DFT results

r2SCAN on HSE06 geometries run on AlN, Ga-Ti pair (Ga_Al–Ti_Al), charge 0, spin 1/2, about C1 symmetry, nucleus: Al with 4 N at 1.88 to 1.90 Å, 3.03 Å from the atom with the most spin finished: quadrupole coupling eQVzz/h of ²⁷Al = -1.48 MHz, net spin on the atom (in its Voronoi cell) = 0.005 electrons
r2SCAN on HSE06 geometries run on alpha-Al2O3 in R-3c, rhombohedral, C-Zr pair (C_Al–Zr_Al), charge +1, spin 1/2, about C3 symmetry, nucleus: Al with 6 O at 1.82 to 2.14 Å, 3.19 Å from the atom with the most spin, mean of 3 alike (remark: this charge is never the stable one) finished: quadrupole coupling eQVzz/h of ²⁷Al = 5.07 MHz, net spin on the atom (in its Voronoi cell) = 0.006 electrons